Calculated properties

Task: estimate the PBEsol result for Li4NCl [C2/m, No. 12] (ε_biaxial = -1.5%, strain plane (10-10) in the ordered-cell basis).
Answer: cell parameter a 6.301 Å, lattice constant b 3.558 Å and length of lattice vector c 6.779 Å

Q: What does rev-vdW-DF2 give for a neutral Ag-on-Au antisite (next to 3 Ag, 7 Au and 2 Pt) in PtAu4Ag [Cmc21] (36-atom cell)?
A: The N(E) within ~0.4 eV of EF is 0.362 states/eV per atom.

Q: What does HSE06 give for Tl2PtCl4Br2(101) [I4/mmm, No. 139] (thickness t = 5.7 Å)?
A: The CBM depth below vacuum is 4.55 eV.

Q: What does PBEsol give for bixbyite Gd2O3?
A: The calculated widest band gap in the vicinity of the Fermi level is 2.837 eV and the calculated E_gap (HOMO-LUMO) is 2.837 eV.
Measurements on it find a band gap of 5.6 eV.